First-principles data

monoclinic Hf2CoNi6 intermetallic [C2/m, monoclinic]
functional: r²SCAN
formation energy: -0.39 eV/atom

monoclinic Nb2Al3 intermetallic [C2/m, monoclinic]
functional: LDA
remark: doubtful: it includes the strain energy of another functional's geometry
formation energy: -0.28 eV/atom

cubic Ni3PtCu12 intermetallic [Im-3m, cubic]
functional: r²SCAN
formation energy: -0.01 eV/atom

orthorhombic LaNi2GeN [Cmcm, orthorhombic]
functional: vdW-DF-C09
remark: doubtful: it includes the strain energy of another functional's geometry
formation energy: -0.86 eV/atom

orthorhombic Mg4La4BiSb3O2 [Amm2, orthorhombic]
functional: MACE-MPA-0 (machine-learned potential)
formation energy: -1.38 eV/atom

monoclinic silver indium gallium telluride AgInGa4Te8 [C2, monoclinic]
functional: r2SCAN+D4
remark: doubtful: it includes the strain energy of another functional's geometry
formation energy: -0.38 eV/atom

tetragonal Ta4Al5 intermetallic [I4/mmm, tetragonal]
functional: r2SCAN+SOC
formation energy: -0.29 eV/atom

orthorhombic TiNi2Cu intermetallic [Pmmn, orthorhombic]
functional: PBEsol
formation energy: -0.36 eV/atom

rhombohedral trisilver phosphate [R3c, rhombohedral]
functional: r²SCAN
formation energy: -1.26 eV/atom
expt.: Ag3PO4 (cubic, P-43n): formation enthalpy = -990 kJ/mol (298 K)

monoclinic hafnium zirconium gallium silicide Hf3ZrGaSi [C2, monoclinic]
functional: PBEsol
formation energy: -0.63 eV/atom

monoclinic Sr2MgPt2Sn3 intermetallic [Cm, monoclinic]
functional: PET-OMat-S (machine-learned potential)
formation energy: -0.76 eV/atom

monoclinic vanadium cadmium chloride V2CdCl6 [C2/m, monoclinic]
functional: HSE06
remark: not the ground state; doubtful: it includes the strain energy of another functional's geometry
formation energy: -1.66 eV/atom

tetragonal Rh3Cu intermetallic [I4/mmm, tetragonal]
functional: PBEsol
formation energy: 0.10 eV/atom

monoclinic GeTeSe [P2_1/c, monoclinic]
functional: r2SCAN+D3(BJ)
remark: doubtful: it includes the strain energy of another functional's geometry
formation energy: -0.13 eV/atom

Mg2Hg8S2Te7Se [Pm]
functional: N12
remark: doubtful: it includes the strain energy of another functional's geometry
formation energy: -0.23 eV/atom

monoclinic Sn3GeS6SeTe [Cm, monoclinic]
functional: LDA
remark: doubtful: it includes the strain energy of another functional's geometry
formation energy: -0.45 eV/atom